{"formula": "GaBN2", "sg": "#189", "case": "pressure: 2 GPa", "xc": "vdW-DF", "CBM effective mass [m_0]": 0.35}